DFT results

In2Ga2Al3Sb7 (space group I-4m2, No. 119) by GGA-PBEsol -> crystal density 5.059 g/cm3, average nearest-neighbor distance 2.689 Å, cell parameter a 4.424 Å, lattice constant c 43.68 Å, mean Sb-site bond distance (CN = 4) 2.708 Å
Be15Nb6Mn8 (space group Fm-3m, No. 225) by GGA-PBE -> formation energy -0.13 eV atom⁻¹